crystal  symmetry  theory  result
monoclinic ordered PdIn₀.₅Ga₀.₅  P2₁  r2SCAN  ρλ figure of merit along the worst transport axis 16.6 ×10⁻¹⁶ Ω m²
rhombohedral Sc₈As₃PTe₄  R3̄m  r2SCAN  ρλ figure of merit along the worst transport axis 43.8 ×10⁻¹⁶ Ω m²
Y2Ge  Cmcm  r2SCAN  ρλ figure of merit along the worst transport axis 82.5 ×10⁻¹⁶ Ω m²
Na2CeInSe4  P2/m  r2SCAN+rVV10  ρλ figure of merit along the worst transport axis 364 ×10⁻¹⁶ Ω m²; transport spin polarisation 0.0 %